DFT results

Crystal & Space group & System & Functional & E_form [eV] \\
\hline
ordered Sn₀.₂Ge₀.₆Si₀.₂ & P1 & neutral point defect V_Ge (next to 1 Si and 3 Sn), 30-atom host supercell, chemical potentials taken from the elemental phases & PET-OMat-S (machine-learned potential) & 1.1 \\